Computed values

[GGA-PBEsol] Mn substituting for Ni at the Σ3 (112)[1-10] symmetric tilt grain boundary in CsCl-type NiAl, one solute atom per 0.80 nm² (remark: not checked against measurements): ΔE_seg for the lowest-energy segregation site, bulk NiAl substitutional reference (negative = attractive) = -0.23 eV